Calculated properties

At the PBEsol level, ZrO2 in the tetragonal P42/nmc phase with 6.25% lanthanum and 3.12% tungsten substitution on the cation sublattice (stress-free, one quasi-random Zr29La2WO64 cell) (remark: the same calculation in r2SCAN+rVV10 missed its lab check) shows an εr^S (static, mean) of 45.7, a smallest principal value of εr^S (static) of 23.1, a middle principal static relative permittivity at fixed strain of 55.8 and a largest principal static εr at constant strain of 58.3.
According to r2SCAN+rVV10, EtSH adsorbed on bare TiN(111), ending in Ti (coverage 1.08 per nm², reacted: split into C2H2 (on Ti), S (on Ti) and 4 × H (on Ti), 3 C-H, 1 S-C and 1 S-H bonds opened) (remark: this method missed its lab check; the slab's magnetism is unchecked; the slab's magnetism is probably much exaggerated; other products may be lower) has an energy of reactive adsorption from the gas phase, negative for exothermic adsorption of -10.44 eV.
At the r2SCAN+rVV10 level, the band of the rock of SiH2 bonded to two Si (mixed with the rock of GeH2 bonded to two Si; one mode per cell) at the reacting site before the step H* + H* → H2(g) (with one atom from each of two neighbouring top atoms that aren't dimerised (SiH-H and GeH-H); each site atom also has an outer H) on Si(001)(2×1)-H (2.4 nm² cell) (remark: less sure, as it couples to atoms that were held) shows a harmonic normal-mode frequency of 412 cm-1 and an ω_harm (D in place of H) of 312 cm-1.
At the r2SCAN+rVV10 level, a free-standing (001) film of 6 cation layers cut from polar orthorhombic (Pca21) Hf0.5Zr0.5O2 (polar axis c, Hf and Zr in alternate planes, with 1 × (O replaced by N on the positive face and H⁺ added on the negative face) per 26 Å² cell) (remark: not checked against measurements) shows a deviation of the cation interplanar spacing d_1,2 from its bulk value (planes indexed from the surface with positive polarization charge) of -3.3 %, a deviation of the cation interplanar spacing d_2,3 from its bulk value (planes indexed from the surface with positive polarization charge) of 1.0 %, a deviation of the cation interplanar spacing d_3,4 from its bulk value (planes indexed from the surface with positive polarization charge) of -0.2 %, a deviation of the cation interplanar spacing d_4,5 from its bulk value (planes indexed from the surface with positive polarization charge) of 0.5 % and a deviation of the cation interplanar spacing d_5,6 from its bulk value (planes indexed from the surface with positive polarization charge) of -1.2 %.
According to rev-vdW-DF2, the reaction SiBr2CH3* → SiBrCH3* + Br* on Si-terminated C54-TiSi2(111) (remark: this method missed its lab check) has an activation energy from the adsorbed reactant of 0.10 eV.
At the r2SCAN+rVV10 level, a top Al atom (originally bonded to 5 F) carrying 3 H (the surface has 3 F fewer) on amorphous AlF3 (1.39 nm² cell) (remark: a state may be metastable; one site of one small amorphous model) shows a Bader charge q of the aluminum atom of 2.47 e, a sum of the Bader charges of the ligands of -2.29 e, an Al atom outward displacement of -0.08 Å, a length of the shortest bond between Al and a surface atom of 1.84 Å and a number of bonds anchoring the aluminum atom to the surface that remain of 2.
At the LDA level, polar orthorhombic HfO2 whose cation sites are 6.25% Y and 3.12% Ce, with 1.56% of the O sites vacant to compensate (stress-free, one quasi-random Hf29Y2CeO63 cell) shows an a-axis lattice constant of 5.199 Å, a cell parameter b of 5.005 Å and a c lattice parameter of 5.038 Å.
At the rev-vdW-DF2 level, c-[C(CH2CH3)CHCH(O)CHCH]* + O* → c-[C(CHCH3)CHCH(O)CHCH]* + OH* on Ru(10-11) shows a breaking C-H bond distance at the TS of 1.43 Å, a H-O bond length in the transition state (forming bond) of 1.29 Å, an absolute value of the transition-state imaginary frequency, frozen slab of 1450 cm-1, a net Bader charge on the adsorbate in the activated complex of -1.62 e and a ZPE(TS) − ZPE(reactant state) of -0.13 eV.
At the r2SCAN+rVV10//rev-vdW-DF2 level, the reaction SiH2Br2* → SiH2Br* + Br* on Si-terminated hexagonal MoSi2(10-11) (remark: not checked against measurements; the surface itself rearranges) shows a reaction energy relative to isolated adsorbed species, without coadsorbate interactions of -1.08 eV.
At the DD-r2SCAN level, a Ge–H defect pair (Ge_{Al}–H_{i}) in wurtzite AlN [P63mc] (in its lowest form at each charge) (remark: the pair may not be bound; not checked against measurements) shows an E(+2/0) - E_VBM of 3.18 eV, a ∂(ε(+2/0) − E_VBM)/∂P of -8 meV/GPa and a ∂(E_CBM − ε(+2/0))/∂P of 52 meV/GPa.
At the scalar-relativistic ωB97M-V level, the isolated neutral Ar–Tl diatomic system (lowest electronic state found, relative to the separate atoms) (remark: not checked against measurements) shows an interaction energy at a separation of 0.7 Å of 695.3 eV, an interaction energy at a separation of 0.8 Å of 421.8 eV and an interaction energy at a separation of 0.9 Å of 265.2 eV.
At the r2SCAN-D4//ωB97X-D3(BJ) level, the gas-phase ion-pair formation e⁻ + SiH2(OtBu) → SiH(OtBu)⁺ + H⁻ + e⁻ (remark: not checked against measurements) shows a thermochemical threshold Eth(0 K) of 9.63 eV.
According to B2GP-PLYP-D3(BJ)//ωB97X-D3(BJ), S⁻ formation from gaseous OsS3 by electron-induced ion-pair dissociation, leaving OsS2⁺ (remark: not checked against measurements; spin-contaminated) has a thermochemical threshold Eth(0 K) of 11.73 eV.
According to LAK on r2SCAN geometries, an In atom (bonded to 5 O at 2.03 to 2.42 Å) in low-density a-InGaZnO4 model with ρ = 5.24 g·cm⁻³ (defect-free, quenched sample 2) (remark: such values missed their lab check, which had only other elements; a learned potential made the glass) has a ¹¹⁵In NMR quadrupolar coupling parameter C_Q of -315 MHz.
At the r2SCAN+rVV10 level, the reaction P=O + NH3 → P(NH2)-OH of one molecule with one P=O bond in borophosphosilicate glass (BPSG) with 3 B and 2 P atoms per 14 Si atoms (Si28B6P4O75 cell) (at one 1.45 Å bond picked as typical, with the attacked P bonded to O at 1.45, O at 1.56, O at 1.57 and O at 1.58 Å, and the double bond's O to 1 P) (remark: this method missed its lab check on reaction energies; the glass is a bond-switching model) shows a ΔG of reaction at 25 °C, 1 bar per gas of 1.15 eV, a ΔG of reaction at 400 °C, 1 bar per gas of 1.78 eV and a ΔG of reaction at 900 °C, 1 bar per gas of 2.58 eV.
According to HSE06 ΔSCF, a Si atom (bonded to 2 O at 1.60 Å and 2 N at 1.71 to 1.73 Å; 1.7 Å into the amorphous Si4O5N2 from the interface) in a stack of Si(001) with an overlayer of Si4O5N2 (remark: atoms' shifts narrowly missed their lab check; one small model of the interface; the frozen core made Si's shifts 12% too large in test molecules; includes this model's interface dipole) has a ΔEB(Si 2p) referenced to the average line position inside the silicon of 2.72 eV.